Calculated properties

With MACE-MPA-0 (machine-learned potential), we obtain for the neutral Ca vacancy in Pd2CaO4 (I41/a) (28-atom cell, from the pure elements) a formation energy of 8.45 eV.